First-principles data

With r²SCAN with semicore states, we obtain for an O atom (bonded to 2 In and 1 Ga at 1.88 to 2.17 Å) in InGaZnO4 with an amorphous structure (defect-free, melt-quenched sample 7) (remark: such values missed their lab check; a learned potential made the glass) a quadrupole coupling C_Q of ¹⁷O of 6.48 MHz.